Computed values

According to HSE06-D3(BJ)//r2SCAN+rVV10 with a ωB97M-V cluster correction, the reaction N-H* + Al2Me6 → N-Al2Me5* + CH4 (first ligand exchange) on β-Si3N4(0001) with respective NH2 and NH surface densities of 6.0 and 6.0 nm⁻² (1.50 nm² cell) (remark: r2SCAN+rVV10 missed its lab check on barriers; a lower path may exist) has a barrier height ΔE‡ referenced to the adsorbed reactant state of 1.56 eV, an energy of the activated complex with the isolated reactants taken as zero of 0.29 eV and an activation barrier for the reverse reaction, starting from the adsorbed products of 1.37 eV.

According to ωB97M-V//r2SCAN+rVV10, the reaction Ge-H* + BCl3 → Ge-Cl* + BHCl2 (ligand's swap with surface hydrogen) on Ge(100)-(2×1), with one H on each dimer atom (1.28 nm² cell) (remark: not checked against measurements) has a forward reaction barrier from the adsorbed state of 0.48 eV, a ΔE‡ measured from the infinitely separated reactants of 0.23 eV, an E_a,rev (from adsorbed products) of 0.68 eV and an energetic span of the reaction path, desorption included (largest rise from any state to a later one) of 0.48 eV.

According to HSE06-D3(BJ)//r2SCAN+rVV10 with a ωB97M-V cluster correction, the reaction O-SiH3* + H2Se → O-SiH2(SeH)* + H2 (co-reactant's ligand exchange; following O-H* + SiH3(NiPr2) → O-SiH3* + HNiPr2; the grafted Si is bonded to one O of the surface) on OH-terminated α-cristobalite SiO2(101) with 4.9 OH nm⁻² as single silanols (1.63 nm² cell) (remark: r2SCAN+rVV10 missed its lab check on barriers) has a barrier height ΔE‡ referenced to the adsorbed reactant state of 1.90 eV, an energy of the activated complex with the isolated reactants taken as zero of 1.44 eV and an activation barrier for the reverse reaction, starting from the adsorbed products of 2.26 eV.

According to RPBE//r2SCAN+rVV10, the etch step Cl2(g) → Cl (on 1 Al) + Cl (on 1 O) (Cl2 breaking its Cl-Cl bond) on bare α-Al2O3(1-102) (1.22 nm² cell) (remark: not checked against measurements; a lower path may exist) has a ΔE‡ relative to the adsorbed reactants of 0.73 eV, a transition-state energy minus the sum of the isolated reactant energies of 0.55 eV and a reverse barrier height of 0.32 eV.

At the r2SCAN+rVV10 level, the etch step (*Ge)(*GeF)(*Si)SiF + F(g) → (*GeF)(*Si)SiF2 + *Ge• (F• breaking the Si-Ge back bond, from the Si side) on F-terminated Si0.5Ge0.5(100)-(2×1) surface with one F per dimer atom (at a site where one Si atom starts bonded to F at 1.59, Si at 2.36, Ge at 2.39, Ge at 2.47 Å, 1.22 nm² cell) (remark: this method missed its lab check on barriers; no saddle was found; one random arrangement of the alloy; semilocal DFT tends to lower or remove radicals' barriers) shows a forward activation energy, relative to the initial state (IS) of 0.00 eV.

According to rev-vdW-DF2//r2SCAN+rVV10, the reaction PH3(g) → PH2* + H* (dissociative adsorption; PH2 goes to the Ga atom and H to the N atom) at two bonded surface atoms (bare Ga and bare N) on clean GaN(10-10) (1.32 nm² cell) (remark: r2SCAN+rVV10 missed its lab check on barriers) has a forward reaction barrier from the adsorbed state of 0.81 eV, a ΔE‡ measured from the infinitely separated reactants of -0.10 eV and an activation energy of the reverse reaction of 2.09 eV.

According to RPBE//r2SCAN+rVV10, the ligand transfer F* + SiCl4 → Cl* + SiFCl3, which hands Cl to a top Zr atom (originally bonded to 6 F; already with 1 Cl in place of as many F) on β-ZrF4(100) surface (1.54 nm² cell) (remark: r2SCAN+rVV10 missed its lab check on barriers) has an intrinsic barrier from the adsorbed state of 1.16 eV, a relative energy of the transition state, with the separated reactants as zero of 1.82 eV, a reverse activation barrier relative to the adsorbed products of 0.88 eV and an effective barrier including desorption, defined as the largest rise from any state to a later state of 1.82 eV.

According to rev-vdW-DF2//r2SCAN+rVV10, the etch step (*Si)2(*SiF)SiF + NF3(g) → (*Si)(*SiF)SiF2 + *Si(NF2) (NF3 breaking the Si-Si back bond) on dimerized Si(100)-(2×1) with one terminal Si-F bond per dimer atom (1.18 nm² cell) (remark: r2SCAN+rVV10 missed its lab check on barriers; a lower path may exist; other bonds change too) has a ΔE‡ relative to the adsorbed reactants of 0.31 eV, a transition-state energy minus the sum of the isolated reactant energies of 0.13 eV, a reverse barrier height of 1.87 eV and an overall reaction barrier, taken as the greatest climb from any state to one after it of 0.31 eV.

According to ωB97M-V//r2SCAN+rVV10, the etch step *Ti + *OH + HCl(g) + H2O(g) → *Ti-Cl + H2O(g) + H2O(g) (HCl turning OH into H2O, with H2O as the proton's relay) on hydroxylated anatase-phase TiO2(001) at a terminal OH density of 4.7 nm⁻² (1.28 nm² cell) (remark: not checked against measurements; a barrierless path may exist; a higher saddle may lie on the way; the saddle covers only a later part of the step) has an intrinsic barrier from the adsorbed state of 0.20 eV.

At the rev-vdW-DF2 on r2SCAN+rVV10 geometries level, the reaction Si-CH3 + H2S → Si-SH + CH4 of one molecule with one Si-CH3 bond in porous OSG (SiCOH) network of composition Si27C18O45H54 with three Si atoms for every two methyl groups (at the bond with the lowest transition state found) (remark: barely checked against measurements; the glass is a bond-switching model; probably about 0.2 eV too low, to judge by coupled cluster on molecules) shows an E_a (from the molecule's lowest state next to the bond) of 2.38 eV.

At the RPBE//r2SCAN+rVV10 level, the reaction O-H* + Fe(iPr-amd)2 → O-Fe(iPr-amd)* + HiPr-amd (first ligand exchange; iPr-amd = N,N'-diisopropylacetamidinato) on hydroxylated monoclinic HfO2(-111), with 2.3 terminal OH and 2.3 bridging OH per nm² (1.31 nm² cell) (remark: r2SCAN+rVV10 missed its lab check on barriers; crowded by its periodic images) shows a forward reaction barrier from the adsorbed state of 0.49 eV, a ΔE‡ measured from the infinitely separated reactants of 2.36 eV and an E_a,rev (from adsorbed products) of 0.92 eV.

According to RPBE//r2SCAN+rVV10, the reaction GeH4(g) + H* → GeH3* + H2(g) (exchange with a surface group; the molecule's H atom bonds to the surface group's H atom, and the rest of the molecule stays on the surface) at a surface In atom on hydrogen-covered InN(0001) (H on three top atoms in four, 1.30 nm² cell) (remark: not checked against measurements) has a forward reaction barrier from the adsorbed state of 0.90 eV, a ΔE‡ measured from the infinitely separated reactants of 0.85 eV and an E_a,rev (from adsorbed products) of 0.99 eV.